Task: estimate the harmonic transition-state theory on rev-vdW-DF2 result for HCHO(a) → CH2(a) + O(a) on CoSi(100)-Co/Si (remark: this method missed its lab check on barriers).
Answer: lg(k_fwd/s⁻¹) at 200 °C 6.1, lg(k_fwd/s⁻¹) at 300 °C 7.3, lg(k_fwd/s⁻¹) at 400 °C 8.2, 300 °C reverse rate constant per site at unit coverages, log10(k/s⁻¹) 3.2 and common logarithm of the reaction probability per molecule striking the surface from the gas at 300 °C 0.0

Q: What does harmonic transition-state theory on RPBE//rev-vdW-DF2 give for the reaction Rh(Cp)* + O* → Rh(cyclo[CCHCHCHCH])* + OH* on Rh(111)?
A: The log10 of the forward rate constant in site⁻¹ s⁻¹ at 200 °C and unit coverages is -5.8, the log10 of the forward rate constant in site⁻¹ s⁻¹ at 300 °C and unit coverages is -2.6, the log10 of the forward rate constant in site⁻¹ s⁻¹ at 400 °C and unit coverages is -0.3 and the 300 °C reverse rate constant per site at unit coverages, log10(k/s⁻¹) is 6.1.

Q: What does harmonic transition-state theory on r2SCAN+rVV10//rev-vdW-DF2 give for the Langmuir–Hinshelwood step cyclo[C(CHCH2)CHCHCHCHCH](a) + O(a) → cyclo[C(CHCH)CHCHCHCHCH](a) + OH(a) over Ru(0001) (remark: the same calculation in rev-vdW-DF2 missed its lab check on barriers)?
A: The log10 of the forward rate constant in site⁻¹ s⁻¹ at 200 °C and unit coverages is -3.4, the log10 of the forward rate constant in site⁻¹ s⁻¹ at 300 °C and unit coverages is -0.5, the log10 of the forward rate constant in site⁻¹ s⁻¹ at 400 °C and unit coverages is 1.6 and the 300 °C reverse rate constant per site at unit coverages, log10(k/s⁻¹) is 3.8.

Q: What does harmonic transition-state theory on optB88-vdW//rev-vdW-DF2 give for the reaction MoH2Cp2* → MoH2(Cp)* + (Cp)* on Mo(110) precovered with 6.8 O per nm² (in-plane cell area 1.75 nm²) (remark: the same calculation in rev-vdW-DF2 missed its lab check on clean surfaces' barriers; may be too fast, as any rise to the separated fragments isn't counted)?
A: The lg(k_fwd/s⁻¹) at 200 °C is 11.9, the lg(k_fwd/s⁻¹) at 300 °C is 12.0, the lg(k_fwd/s⁻¹) at 400 °C is 12.2 and the log10 γ (reaction probability per gas-phase collision with the surface, no blocking by the layer, 300 °C) is 0.0.

Task: estimate the harmonic transition-state theory on RPBE//rev-vdW-DF2 result for the reaction Zn(C2H5)Cl* → Zn(C2H5)* + Cl* on Ir(111) (remark: a bond is so stretched that an adsorbate may be little more than its pieces).
Answer: lg(k_fwd/s⁻¹) at 200 °C 12.3, lg(k_fwd/s⁻¹) at 300 °C 12.3 and lg(k_fwd/s⁻¹) at 400 °C 12.4

Q: What does harmonic transition-state theory on r2SCAN+rVV10//rev-vdW-DF2 give for the reaction TaCp(CO)3* → Ta(CO)3* + (Cp)* on Al-terminated Al3Ta(110) (remark: the same calculation in rev-vdW-DF2 missed its lab check on barriers; the path may rise further; only an estimate, as no saddle converged)?
A: The lg(k_fwd/s⁻¹) at 200 °C is -4.2, the lg(k_fwd/s⁻¹) at 300 °C is -1.2, the lg(k_fwd/s⁻¹) at 400 °C is 1.0 and the 300 °C reverse rate constant per site at unit coverages, log10(k/s⁻¹) is -0.4.

Task: estimate the harmonic transition-state theory on rev-vdW-DF2 result for surface decomposition of CH3C(CH2)CH3* to CH3C(CH)CH3* + H* on the Al termination of Al3Ti(110) (remark: this method missed its lab check on barriers; the surface itself rearranges).
Answer: lg(k_fwd/s⁻¹) at 200 °C 1.6, lg(k_fwd/s⁻¹) at 300 °C 3.3, lg(k_fwd/s⁻¹) at 400 °C 4.4, 300 °C reverse rate constant per site at unit coverages, log10(k/s⁻¹) 4.3 and common logarithm of the reaction probability per molecule striking the surface from the gas at 300 °C -8.4

Task: estimate the harmonic transition-state theory on rev-vdW-DF2 result for dissociation of adsorbed Al(CH3)ClI into adsorbed Al(CH3)Cl and an adsorbed I atom on Al-terminated γ-TiAl(110) (remark: this method missed its lab check on barriers).
Answer: lg(k_fwd/s⁻¹) at 200 °C 12.1, lg(k_fwd/s⁻¹) at 300 °C 12.1, lg(k_fwd/s⁻¹) at 400 °C 12.1, 300 °C reverse rate constant per site at unit coverages, log10(k/s⁻¹) 11.9 and common logarithm of the reaction probability per molecule striking the surface from the gas at 300 °C 0.0

Q: What does harmonic transition-state theory on RPBE//rev-vdW-DF2 give for the reaction Al(CH3CH(CH2)CH3)(Me-amd)* → Al(Me-amd)* + CH3CH(CH2)CH3* on Al-terminated RuAl(100) (Me-amd: N,N'-dimethylacetamidinate) (remark: the barrier may be far too high, as the path may not begin at the reactant's lowest pose)?
A: The lg(k_fwd/s⁻¹) at 200 °C is 0.7, the lg(k_fwd/s⁻¹) at 300 °C is 3.1, the lg(k_fwd/s⁻¹) at 400 °C is 4.7 and the 300 °C reverse rate constant per site at unit coverages, log10(k/s⁻¹) is 5.6.

Task: estimate the harmonic transition-state theory on r2SCAN+rVV10//rev-vdW-DF2 result for H transfer from adsorbed CH3N to the Mo/Si-terminated tetragonal MoSi2(110) surface to give CH2N* and H* (remark: the same calculation in rev-vdW-DF2 missed its lab check on barriers).
Answer: lg(k_fwd/s⁻¹) at 200 °C 4.6, lg(k_fwd/s⁻¹) at 300 °C 5.9, lg(k_fwd/s⁻¹) at 400 °C 6.8 and 300 °C reverse rate constant per site at unit coverages, log10(k/s⁻¹) 9.1

Task: estimate the harmonic transition-state theory on optB88-vdW//rev-vdW-DF2 result for the surface reaction SiH2N(CH3)2_ads → SiHN(CH3)2_ads + H_ads on NiSi(010) terminated by both Ni and Si atoms (axis convention b < a < c) (remark: the same calculation in rev-vdW-DF2 missed its lab check on barriers).
Answer: lg(k_fwd/s⁻¹) at 200 °C 11.9, lg(k_fwd/s⁻¹) at 300 °C 12.2, lg(k_fwd/s⁻¹) at 400 °C 12.4 and 300 °C reverse rate constant per site at unit coverages, log10(k/s⁻¹) 8.0

Q: What does harmonic transition-state theory on rev-vdW-DF2 give for cyclo[CH(O)CHCHCHCH]_ad → CHCHCHCHCHO_ad on the (111) surface of Cu (remark: this method missed its lab check on barriers)?
A: The lg(k_fwd/s⁻¹) at 200 °C is 5.4, the lg(k_fwd/s⁻¹) at 300 °C is 6.8, the lg(k_fwd/s⁻¹) at 400 °C is 7.8 and the lg(k_rev/s⁻¹) at 300 °C is 7.3.

Task: estimate the harmonic transition-state theory on RPBE//rev-vdW-DF2 result for RhCl(CO)* ⟶ Rh(CO)* + Cl* at the Si-terminated (011) facet of RhSi (MnP structure type, lattice constants b < a < c).
Answer: lg(k_fwd/s⁻¹) at 200 °C 9.8, lg(k_fwd/s⁻¹) at 300 °C 10.4, lg(k_fwd/s⁻¹) at 400 °C 10.7 and 300 °C reverse rate constant per site at unit coverages, log10(k/s⁻¹) 6.7

Task: estimate the harmonic transition-state theory on optB88-vdW//rev-vdW-DF2 result for Ta(CH3O)(NH3)* isomerization to Ta(CH3OH)(NH2)* on ε-TaN(10-11) (N termination) (remark: the same calculation in rev-vdW-DF2 missed its lab check on barriers).
Answer: lg(k_fwd/s⁻¹) at 200 °C 0.5, lg(k_fwd/s⁻¹) at 300 °C 2.5, lg(k_fwd/s⁻¹) at 400 °C 3.9 and lg(k_rev/s⁻¹) at 300 °C 8.5

Task: estimate the harmonic transition-state theory on r2SCAN+rVV10//rev-vdW-DF2 result for the reaction C2H5* → CH3CH* + H* on Si-terminated NiSi2(111) (remark: the same calculation in rev-vdW-DF2 missed its lab check on barriers).
Answer: lg(k_fwd/s⁻¹) at 200 °C -6.2, lg(k_fwd/s⁻¹) at 300 °C -2.9, lg(k_fwd/s⁻¹) at 400 °C -0.6 and 300 °C reverse rate constant per site at unit coverages, log10(k/s⁻¹) 5.9

Task: estimate the harmonic transition-state theory on RPBE//rev-vdW-DF2 result for the elementary step AlH* → Al* + H* on Al/Ni-terminated NiAl(110).
Answer: lg(k_fwd/s⁻¹) at 200 °C 5.9, lg(k_fwd/s⁻¹) at 300 °C 7.2, lg(k_fwd/s⁻¹) at 400 °C 8.1 and 300 °C reverse rate constant per site at unit coverages, log10(k/s⁻¹) 11.0

Q: What does harmonic transition-state theory on RPBE//rev-vdW-DF2 give for the reaction CH3I* → CH3* + I* on Si-terminated TaSi2(10-12)?
A: The lg(k_fwd/s⁻¹) at 200 °C is 5.1, the lg(k_fwd/s⁻¹) at 300 °C is 6.4, the lg(k_fwd/s⁻¹) at 400 °C is 7.4 and the common logarithm of the reaction probability per molecule striking the surface from the gas at 300 °C is -9.4.